First-principles data

* orthorhombic CaMg₃O₄ (Pmmm), N substituting for O (site 2 of 3), 1 in 16: PBEsol+SOC cell spin magnetic moment 0.998 μ_B, largest atomic spin magnetic moment 0.476 μ_B, max. abs. orbital moment on a single atom 0.004 μ_B